First-principles data

| crystal | symmetry | experimental value | functional | result |
|---|---|---|---|---|
| Al2WO6 | P-31m | - | hybrid DFT (HSE06) | calculated Eg^dir 4.36 eV; volumetric mass density 6.67 g/cm3; ΔE vs. competing phases 71 meV/atom |
| chalcopyrite AgInTe2 | - | smallest direct gap 1.12 eV (300 K, absorption), band gap 0.97 eV (chalcopyrite, 300 K) | hybrid DFT (HSE06) | calculated Eg^dir 0.95 eV; calculated Eg (with SOC) 0.72 eV |